Q: What does r²SCAN+D3(BJ)-ATM give for seifertite (SiO2) [Pbcn, #60]?
A: The ε(0) is 10.6.
Measurements on SiO2 (amorphous, fused quartz) find a static permittivity of 3.78 (at 1 kHz).

Q: What does GGA-PBEsol give for CaP2N4 [Cc]?
A: The ε(0) is 11.8.

Q: What does GGA-PBEsol give for monoclinic Sr2Ga2Al2TeS7 [Cm, #8]?
A: The ε(0) is 10.0.

Q: What does GGA-PBEsol give for monoclinic Cu2Ga2SeS3 [C2, #5] (remark: doubtful)?
A: The ε(0) is 11.9.

Q: What does GGA-PBEsol give for rhombohedral Cs5CuSbAs [R3m, #160] (remark: doubtful)?
A: The ε(0) is 17.5.

Task: estimate the GGA-PBEsol result for orthorhombic Mg2CdZnTe4 [Pmm2, #25] (under +2.25% shear between [010] and [100]).
Answer: ε(0) 9.7

Task: estimate the r²SCAN result for Pb2Ti3O8 [C2/m] (+1.5% biaxial strain in the (010) plane, other dimensions held).
Answer: ε(0) 90.7

Task: estimate the GGA-PBEsol result for MgZnSSe [R3m].
Answer: ε(0) 8.5

Task: estimate the r²SCAN+D3(BJ) result for monoclinic Na2N2C2SO [Pm, #6].
Answer: ε(0) 6.6

Q: What does r²SCAN give for tetragonal Cs2PoBrCl5 [I4mm, #107]?
A: The ε(0) is 6.8.

Q: What does GGA-PBEsol give for Ga3GeCN3 [Pm] (at 1.5 GPa)?
A: The ε(0) is 10.8.

Task: estimate the GGA-PBEsol result for LiRhS2 [P-3m1] (+4.5% shear strain between [0001] and [1-100]) (remark: doubtful).
Answer: ε(0) 19.5